Calculated properties

compound; space group; system; theory; remark; result
Ba4Ag2N; -; (010)-oriented film, about 12 Å thick, orientation given in the ordered crystal's axes, with lead in place of the outermost barium; r²SCAN; -; density of states within about 0.2 eV of the Fermi energy 0.690 states/eV per atom
Ba2GaAsP; Pmmn; (100) surface, 6.4 Å film; GGA-PBEsol; -; density of states within about 0.2 eV of the Fermi energy 0.369 states/eV per atom
MgPtIn; -; (110)-oriented film, thickness ≈ 11 Å, Ga substituted for the outermost In; HSE; -; density of states within about 0.2 eV of the Fermi energy 0.407 states/eV per atom
tetragonal CeIr2Ge2; P4/nmm; (1 0 0) surface plane, film 6.3 angstroms in thickness; GGA-PBEsol; doubtful: the cell's symmetry or starting geometry may have kept it from a lower structure; "density of states within about 0.2 eV of the Fermi energy 1.752 states/eV per atom; spin polarization near EF 53.36 %; largest single-site spin moment (m_max) 0.735 μ_B"
hexagonal Bi (bismuth); P63/mmc; (0001) surface plane, film 10.4 angstroms in thickness; GAM; doubtful; density of states within about 0.2 eV of the Fermi energy 0.350 states/eV per atom
hexagonal MgCuP; P-62m; (10-10) surface plane, film 5.4 angstroms in thickness; r²SCAN+rVV10; doubtful; density of states within about 0.2 eV of the Fermi energy 0.262 states/eV per atom
BaIr4In6; I-42m; (100) surface, 10.5 Å film; r²SCAN+SOC; -; density of states within about 0.2 eV of the Fermi energy 0.600 states/eV per atom
tetragonal Cu4MnTe4; I-42m; (0 0 1) surface plane, film 17.7 angstroms in thickness; HSE; -; "density of states within about 0.2 eV of the Fermi energy 0.384 states/eV per atom; spin polarization near EF 27.50 %; largest single-site spin moment (m_max) 4.252 μ_B"
orthorhombic AgCu3; Imma; (1 1 0) surface plane, film 7.9 angstroms in thickness; optPBE-vdW; -; density of states within about 0.2 eV of the Fermi energy 0.319 states/eV per atom
hexagonal SrPtZn; P-6m2; (11-20) surface plane, film 10.8 angstroms in thickness; optB88-vdW; -; density of states within about 0.2 eV of the Fermi energy 0.398 states/eV per atom
HfTaVC2; R3m; (11-20) surface, 6.2 Å film; HSE; -; density of states within about 0.2 eV of the Fermi energy 0.318 states/eV per atom
RuSn4; Ccce; -; GGA-PBEsol; -; density of states within about 0.2 eV of the Fermi energy 0.591 states/eV per atom
cubic HfMnIrRh; F-43m; (1 1 0) surface plane, film 4.4 angstroms in thickness; LDA; -; "density of states within about 0.2 eV of the Fermi energy 0.769 states/eV per atom; spin polarization near EF 12.53 %; largest single-site spin moment (m_max) 3.658 μ_B"
orthorhombic Pt2Cu; Cmcm; -; GGA-PBEsol; -; density of states within about 0.2 eV of the Fermi energy 0.970 states/eV per atom
cubic ScZrRuIr; F-43m; (1 1 0) surface plane, film 11.4 angstroms in thickness; OFR2; -; density of states within about 0.2 eV of the Fermi energy 0.714 states/eV per atom
trigonal Hf2ZrC2N; P-3m1; (11-20) surface plane, film 8.1 angstroms in thickness; HSE; -; density of states within about 0.2 eV of the Fermi energy 0.162 states/eV per atom